Calculated properties

[r²SCAN+rVV10 with HSE06 band edges] Cmc21 Bi2SiO5(100) on I41/amd In2S3(001): valence-band offset (Bi₂SiO₅ minus In₂S₃) = -0.90 eV
[r²SCAN] SrGe in contact with Si(111): interfacial energy γ = 0.30 J m-2
[r²SCAN+rVV10 with HSE06 band edges] Ag₂SO₄(001) (Fddd)/LaOBr(001) (P4/nmm) interface: valence-band offset (Ag₂SO₄ minus LaOBr) = 0.70 eV, conduction-band offset (Ag₂SO₄ minus LaOBr) = -1.16 eV
[r²SCAN+rVV10] I4/mmm ZrH2(101) on P-3m1 HfSe2(0001) (remark: this method failed a lab check: work of separation): work per unit area to separate the interface into two free surfaces = 0.67 J m-2
[r²SCAN+rVV10] Zr(0001) in contact with C-ended W₂C(110) (ζ-Fe2N structure) (remark: this method failed its lab check): reversible work per unit area to separate the interface into two free surfaces = 4.62 J m-2, W_ad (capped at 2γ_metal) = 3.90 J m-2, Young's contact angle = 0 degrees
[r²SCAN+rVV10] Al(110) (Fm3̄m) deposited on Si₃Ge(112) (P4̄m2) [diamond structure (110)]: shortest interatomic distance across the interface = 2.50 Å, interfacial dipole = -1.05 eV
[r²SCAN+rVV10] R3c LiTaO3(11-20) on F-43m AlSb(110): work per unit area to separate the interface into two free surfaces = 1.19 J m-2, shortest interatomic distance across the interface = 1.80 Å, interfacial dipole = -1.34 eV
[r²SCAN+rVV10] Ta₂B(211) (I4/mcm) deposited on SiO₂(011̄1) (P3₂21): shortest interatomic distance across the interface = 1.97 Å